Compound & Space group & Case & Method & Remark & Result \\
\hline
tetragonal Zr$_{2}$BiKO$_{6}$ & No. 123 & - & DFT-PBEsol & - & electron band mass 0.44 m₀ \\
orthorhombic MnCd$_{2}$SeTe$_{2}$ & No. 44 & (001) biaxial strain, ε = -1% & DFT (LDA) & doubtful: the gap is so narrow that the bands may be inverted & directional harmonic mean hole mass ⟨1/m$_{h}$*⟩⁻¹ 0.101 m₀ \\
Zn2SO4 & P2/c & - & HSE06@PBE & - & computed direct band gap 4.100 eV \\
TaNbP2 & P3m1 & - & DFT-PBEsol & - & volume 19 Å³ per atom \\